Computed values

PdAu₃Sn₆ in P3m1, trigonal, (112̄0) surface plane, 9.0 Å thick film; optPBE-vdW; WF: 4.52 eV
Sr₄RhPt in C2/c, monoclinic, (001) surface plane, 11.1 Å thick film; DFT (PBEsol); WF: 2.69 eV
ordered Hf₀.₇₅Zr₀.₂₅Se₀.₂₅Te₁.₇₅ in Cm, monoclinic, 2D sheet, 2-layer slab; rVV10; WF: 4.90 eV
Ti₃MoC₄ in R3̄m, rhombohedral, (112̄0) surface plane, 4.6 Å thick film; HSE06 hybrid DFT; WF: 4.20 eV
SrRuGe₃ in P6₃/mmc, hexagonal, (101̄0) surface plane, 10.6 Å thick film; HSE06 hybrid DFT; WF: 3.64 eV
NpSe (neptunium monoselenide) in Fm3̄m, cubic, (110) surface plane, 8.0 Å thick film; DFT-LDA; WF: 3.25 eV
Fe₃CoNi, (112̄0)-oriented film, around 7 Å in thickness; WC (remark: not the ground state); WF: 3.82 eV
Fe₃Ni₄Ga in I4/mmm, tetragonal, (100) surface plane, 7.1 Å thick film; r2SCAN meta-GGA; WF: 4.63 eV